DFT results

* In2GaTe3 [I4/mmm, #139]: MACE-MPA-0 (machine-learned potential) average volume per atom 29.4 Å³/atom